Computed values

[DFT (r2SCAN)] rhombohedral BaTiO3 in R3m, Al on Ba's site: Bader charge on Al for defect charge state q = +1 = 2.55 e
[r2SCAN+rVV10] amorphous Al2O3 at zero adsorbate coverage, top Al atom (originally bonded to 3 O) carrying 3 Cl and 2 py (the surface has 3 H on its O atoms; py = pyridine), periodic surface cell, 1.11 nm² in area (remark: a state may be metastable; crowded by its periodic images; one patch of a glass that a learned potential made): atoms-in-molecules (AIM) Bader charge of Al = 2.53 e, combined Bader charge of the ligands = -2.50 e, Al atom outward displacement = 2.21 Å, shortest Al–surface bond length = 1.89 Å, residual coordination number of the Al atom to the surface = 1
[DFT (PBEsol)] Al_N in the TiN(001)–m-HfO2(010)–TiN(001) capacitor stack with 3.7 surplus O per nm², 2.4 Å from the electrode's outer plane at interface 1, at a site bonded to 5 Ti, 9.4×10¹³ per cm² (remark: one site in one model; the defect moves or rebonds away from this site): atoms-in-molecules (AIM) net charge on the aluminum atom = 2.49 e
[r2SCAN+rVV10] glassy AlF3, top Al atom (originally bonded to 5 F) carrying 1 Br (the surface has 1 F fewer), periodic surface cell, 1.39 nm² in area (remark: one site of one small amorphous model): atoms-in-molecules (AIM) Bader charge of Al = 2.59 e, Al atom outward displacement = 0.03 Å, shortest Al–surface bond length = 1.80 Å, residual coordination number of the Al atom to the surface = 4
[DFT (r2SCAN)] 4H-SiC in P63mc, Al on Si's site, on the 2b site with 4 C neighbours at a mean 1.89 Å: Bader charge on Al for defect charge state q = -1 = 2.40 e